Calculated properties

r²SCAN molecular dynamics run on fully H-passivated, Si-terminated 4H-SiC(0001), one H per top Si, recoil ejection of C from the surface, kick 25° from the outward normal at a random open azimuth to the C atom, which has 4 C-Si bonds to the surface and lies 2.10 Å below the highest atom, 0.98 nm² cell at 0 K, one trajectory after a recoil of 19.69 eV finished: upward displacement of the C atom at 3.64 fs = 0.57 Å, upward displacement of the C atom at 7.17 fs = 1.07 Å, upward displacement of the C atom at 10.47 fs = 1.50 Å, upward displacement of the C atom at 14.91 fs = 2.01 Å, upward displacement of the C atom at 20.56 fs = 2.55 Å, upward displacement of the C atom at 26.66 fs = 3.01 Å